According to r2SCAN+rVV10, initially bare tetragonal SrTiO3(001), SrO-ended, after replacing 14.9 O per nm² by S (1.21 nm² supercell) (remark: a rebuilt layer, which a real surface needn't reach; the slab may be too thin) has a shift of the vacuum level from the unmodified surface (against the potential deep in the slab) of 2.70 eV.
At the r2SCAN+rVV10 level, initially bare bixbyite Y2O3(111), after replacing 0.5 O per nm² by S (1.94 nm² cell) shows a shift of the vacuum level from the unmodified surface (against the potential deep in the slab) of 0.34 eV.
At the rev-vdW-DF2//r2SCAN+rVV10 level, Ge(100)-(2×1), with one Cl on each dimer atom, after adsorbing 18.8 O per nm² (1.28 nm² cell) (remark: a rebuilt layer, which a real surface needn't reach; r2SCAN+rVV10 missed its lab check on level shifts) shows a shift of the vacuum level from the unmodified surface (against the potential deep in the slab) of -0.16 eV.
According to rev-vdW-DF2//r2SCAN+rVV10, initially clean monoclinic WO3(001) with 2.8 HCl per nm² adsorbed (1.08 nm² supercell) has a shift of the vacuum level from the unmodified surface (against the potential deep in the slab) of 0.10 eV.
According to HSE06//r2SCAN+rVV10, Br-substituted H/4H-SiC(0001) (one H atop each outermost Si, 9.2 H per nm² replaced) (0.98 nm² supercell) (remark: a rebuilt layer, which a real surface needn't reach; on the hexagonally stacked one of this polytype's two terraces; r2SCAN+rVV10 missed its lab check on level shifts) has a shift of the vacuum level from the unmodified surface (against the potential deep in the slab) of 0.37 eV.
At the RPBE//r2SCAN+rVV10 level, HF/SnO2(110) (rutile, 3.1 molecules nm⁻² adsorbed on the clean surface) (1.29 nm² supercell) (remark: sensitive to the slab's thickness) shows a shift of the vacuum level from the unmodified surface (against the potential deep in the slab) of 0.22 eV.
At the RPBE//r2SCAN+rVV10 level, pristine GaAs(110) after adsorption of 4.4 HBr/nm² (1.35 nm² supercell) (remark: r2SCAN+rVV10 missed its lab check on level shifts) shows a shift of the vacuum level from the unmodified surface (against the potential deep in the slab) of 0.96 eV.
At the rev-vdW-DF2//r2SCAN+rVV10 level, bare In0.5Ga0.5As(110) following chlorine adsorption, 16.5 × 10¹⁴ cm⁻² Cl added (1.46 nm² supercell) (remark: a rebuilt layer, which a real surface needn't reach; r2SCAN+rVV10 missed its lab check on level shifts; the alloy is an ordered stand-in) shows a shift of the vacuum level from the unmodified surface (against the potential deep in the slab) of 1.92 eV.